First-principles data

crystal, space group, functional, result
B2 Fe1 Ni8, C2/m, r²SCAN, net magnetization 0.00 μB/atom
Rb3 Sc3 Se8 U1, R-3m, r2SCAN+rVV10, hole effective density of states (Nv) at 300 K 2.6e+19 cm⁻³; splitting between the top valence band and the next same-spin band 0.40 eV; separation of the valence-band edges of the two spin channels 1.05 eV
C13H10BrF3N2O2, P-1, r2SCAN+rVV10, ΔEf -0.38 eV per atom
Co3 Zr2, Cmce, r²SCAN, average Bader volume per Zr atom 14.6 Å^3; average Bader volume per Co atom 15.9 Å^3
Ni1 Si3 Sm1, Cmmm, r²SCAN, elastic constant C44 93.3 GPa; elastic constant C55 81.5 GPa; elastic constant C66 101 GPa
Ni4 Y1 Zn1, Cmmm, r²SCAN, imaginary part of the interband dielectric function at 3 eV 10; imaginary part of the interband dielectric function at 5 eV 6.2
In1 O6 Y3, R-3, r²SCAN, elastic constant C11 251 GPa; elastic constant C12 98.8 GPa; elastic constant C13 120 GPa; elastic constant C33 200 GPa; elastic constant C44 59.6 GPa; elastic constant C14 -2.8 GPa
Cu1 Mg6 Pd10, P-31m, r²SCAN, real part of the dielectric constant at a wavelength of 633 nm -7.3; Im(ε) at 633 nm 14